| Crystal | Symmetry | observed | Method | Formation energy from the elements [eV per atom] |
|---|---|---|---|---|
| InGaSiF6 | P3m1 | - | r²SCAN | -2.7 |
| CaSr5S6 | No. 12 | - | r²SCAN+rVV10 | -2.5 |
| SrSeO3 | Pnma | SrSeO3 (phase not stated): formation enthalpy -250.4 kcal/mol (298 K) | r²SCAN | -2.1 |
| Mo2YCsO8 | No. 13 | - | r²SCAN | -2.6 |